With GGA-PBEsol, we obtain for Cl substituting for Co at the coincidence interface of B20 CoSi(001) with O-terminated α-quartz SiO2(0001) (one solute atom per 1.54 nm², matched at 8:7 surface cells, rotated by 0°, SiO2 strained by 2.9% and 1.8%) (remark: not checked against measurements; an idealized interface, with no sites tried inside the SiO2; the partner has distorted; the host has moments that may be an artifact; the interface was relaxed in a higher electronic state; the solute relaxes over 1 Å off that site) a min E_seg vs. substitutional solute in bulk CoSi (E_seg < 0: segregation favored) of -6.79 eV.

With r²SCAN, we obtain for Si substituting for Co at the coincidence interface of B20 CoSi(001) with TiN(001) (one antisite atom per 0.77 nm², matched at 4:9 surface cells, rotated by 0°, TiN strained by -2.4% and -2.4%) (remark: not checked against measurements; an idealized interface, with no sites tried inside the TiN; the host has moments that may be an artifact; the interface was relaxed in a higher electronic state) a min E_seg vs. substitutional solute in bulk CoSi (E_seg < 0: segregation favored) of -1.96 eV.

With r²SCAN, we obtain for Si substituting for Co at the coincidence interface of B20 CoSi(001) with Ti(0001) (substituting on the most compressed Co site, one antisite atom per 1.15 nm², matched at 6:15 surface cells, rotated by 0°, Ti strained by 3.4% and -0.5%) (remark: not checked against measurements; an idealized interface, with no sites tried inside the Ti; the partner has distorted; a lower, rearranged form isn't counted; may not be fully relaxed; the host has moments that may be an artifact; the interface was relaxed in a higher electronic state) a solute segregation energy, referenced to a substitutional site in bulk CoSi (negative values favour segregation) of -0.77 eV.

Calculations on As substituting for Si at the coincidence interface of B20 CoSi(001) with Ta-terminated WC-type TaN(0001) (1 solute per 1.54 nm², 8:21 surface unit cell match, twist angle 0°, TaN strain -0.5% and -1.5%) with r²SCAN (remark: not checked against measurements; an idealized interface, with no sites tried inside the TaN; the host has moments that may be an artifact; the interface was relaxed in a higher electronic state) yield a min E_seg vs. substitutional solute in bulk CoSi (E_seg < 0: segregation favored) of -0.63 eV.

Calculations on Co substituting for Si at the coincidence interface of B20 CoSi(001) with Ru(0001) (one antisite atom per 0.96 nm², matched at 5:15 surface cells, rotated by 11.6°, Ru strained by 2.5% and -1.4%) with RPBE (remark: not checked against measurements; an idealized interface, with no sites tried inside the Ru; the interface was relaxed in a higher electronic state) yield a min E_seg vs. substitutional solute in bulk CoSi (E_seg < 0: segregation favored) of -0.49 eV.